First-principles data

Q: What does r2SCAN+rVV10 give for the Ba2PdP3 (010) surface (space group No. 14) (P-terminated, with PdP2 beneath)?
A: The tensile surface stress averaged over directions is 0.2 N/m.

Q: What does r2SCAN with HSE06 band edges give for Al on Si's site in FeSi2 (space group Cmce) (site 16g at 0.13 0.04 0.73)?
A: The zero phonon line (electron capture at charge 0) is 1.35 eV, the relaxation energy (electron capture at charge 0) is 0.19 eV, the mean phonon energy (electron capture at charge 0) is 48 meV, the lower bound on the Huang Rhys factor (electron capture at charge 0) is 4.0, the classical barrier to nonradiative capture (electron capture at charge 0) is 1.73 eV and the emission peak if radiative (electron capture at charge 0) is 1.16 eV.

Task: estimate the r2SCAN+rVV10 with HSE06 band edges result for a Pb interstitial in Pb2Ti3O8 (space group No. 12) (remark: further charges may be stable).
Answer: zero phonon line (hole capture at charge +1) 1.71 eV, relaxation energy (hole capture at charge +1) 0.55 eV, mean phonon energy (hole capture at charge +1) 44 meV, classical barrier to nonradiative capture (hole capture at charge +1) 0.62 eV, emission peak if radiative (hole capture at charge +1) 1.16 eV and emission width at 300 K (hole capture at charge +1) 0.44 eV

Task: estimate the PBE0 result for a defect pair of Li substituting for Ga and In substituting for Ga in β-Ga2O3 (space group No. 12) (remark: the host may rearrange around In_Ga–Li_Ga(+1)).
Answer: binding energy (positive if they attract) (In_Ga(0) + Li_Ga(+1) → In_Ga–Li_Ga(+1)) -0.06 eV